Computed values

r²SCAN gives CsEuTa2O7 (P4/mmm) a density of 7.38 g/cm³, a formation energy with respect to competing phases of 39 meV atom⁻¹, an E_coh of 6.54 eV atom⁻¹ and a density of states at the Fermi level of 0.16 per eV per atom.
r2SCAN+rVV10 predicts that As2SnTe4 (R-3m) has a volume per atom of 29 Å3/atom.
HSE predicts that Cl6KNb (F-43m) has a computed minimum direct band gap of 3.16 eV.
DD-r2SCANH with spin-orbit coupling predicts that FHOSr (Pnma) has a computed electronic band gap of 9.8 eV.
r²SCAN predicts that CuGeO3 (Pnma) has a largest site-resolved magnetic moment of 0.64 μB, a net magnetization of 0.00 T and a ferromagnetic stabilization energy relative to the lowest competing magnetic order of -49 meV per magnetic atom.
GGA-PBE predicts that PrRu4Si2 (Cmmm) (non-spin-polarized) has a volume per atom of 16 Å3/atom.
r²SCAN predicts that K5AgBi2 (P63/mmc) has a density of 3.55 g/cm³, a formation energy with respect to competing phases of 10 meV atom⁻¹ and an E_coh of 1.92 eV atom⁻¹.
GGA-PBE predicts that GdOPRu (P4/nmm) has a density of 7.85 g/cm³, a formation energy with respect to competing phases of -52 meV atom⁻¹, an E_coh of 6.29 eV atom⁻¹ and a density of states at the Fermi level of 0.34 per eV per atom.